Crystal, Symmetry, Case, Theory, Result
Sr2CrO4, "I4/mmm, #139", -, r²SCAN+U, density 5.31 g/cm³; energy above competing phases -16 meV/atom
Mn3Al, "Fm-3m, #225", -, r2SCAN, density 5.42 g/cm³; energy above competing phases 26 meV/atom; cohesive energy 3.48 eV/atom; states at Fermi level 0.70 per eV per atom
Ti5Ga3, "P6_3/mcm, #193", -, r2SCAN, net magnetic moment 0.22 μB/atom
Ni6Sn2B, "Fm-3m, #225", -, r²SCAN+rVV10, elongation of the equilibrium shape 1; flatness of the equilibrium shape 1; share of the equilibrium shape on its main form of face 67 %; mean surface energy of the equilibrium shape 1.763 J/m²; formation energy of a 5 nm particle -0.046 eV per atom; sphericity of the equilibrium shape 0.93
BaSn(AsO4)2, "C2/m, #12", -, r2SCAN, shear modulus 36 GPa; Young's modulus 89 GPa
Fe2ScSe4, "P-1, #2", -, r2SCAN, density 5.19 g/cm³; energy above competing phases 96 meV/atom; cohesive energy 4.24 eV/atom
Ti4SnO10, "P-1, #2", neutral O vacancy defect (VO), r2SCAN, change of the net moment by a vacancy 0.00 μB
HgIn4As4Se, "R3m, #160", N interstitial (N_i), "the study of a defect (r²SCAN+rVV10, against HSE06's band edges)", "defect's formation energy in mid-gap, under the growth that favours it 3.61 eV; interstitial's formation energy in mid-gap, from its element 2.58 eV"